First-principles data

Hg₂CdSeS₂ in Cmc2₁, no. 36 was studied in G0W0 from r²SCAN (with r²SCAN's spin-orbit coupling added), where its calculated min. direct gap (G0W0, incl. SOC) equals 0.68 eV and its lowest direct bandgap relative to the fundamental bandgap (one-shot GW with spin-orbit interaction) equals 0.00 eV.
BiO₂ in C2/c, no. 15 was studied in G0W0 from r²SCAN (with r²SCAN's spin-orbit coupling added), where its calculated min. direct gap (G0W0, incl. SOC) equals 2.60 eV and its lowest direct bandgap relative to the fundamental bandgap (one-shot GW with spin-orbit interaction) equals 0.09 eV.
SbS2 in P21 was studied in G0W0 from r²SCAN (with r²SCAN's spin-orbit coupling added), where its calculated min. direct gap (G0W0, incl. SOC) equals 1.94 eV and its lowest direct bandgap relative to the fundamental bandgap (one-shot GW with spin-orbit interaction) equals 0.04 eV.
Within G0W0 from r²SCAN (with r²SCAN's spin-orbit coupling added), Rb₂YSbS₄ in R3̄m, no. 166 is found to have a calculated min. direct gap (G0W0, incl. SOC) of 2.43 eV and a lowest direct bandgap relative to the fundamental bandgap (one-shot GW with spin-orbit interaction) of 0.62 eV.
Within G0W0 from r²SCAN (with r²SCAN's spin-orbit coupling added), ZrSe₂S in Pnma, no. 62 is found to have a calculated min. direct gap (G0W0, incl. SOC) of 1.68 eV and a lowest direct bandgap relative to the fundamental bandgap (one-shot GW with spin-orbit interaction) of 0.13 eV.
Within G0W0 from r²SCAN, orthorhombic BeSiN₂ in Pna2₁, no. 33 is found to have a calculated min. direct gap (G0W0, incl. SOC) of 7.58 eV and a lowest direct bandgap relative to the fundamental bandgap (one-shot GW with spin-orbit interaction) of 0.18 eV.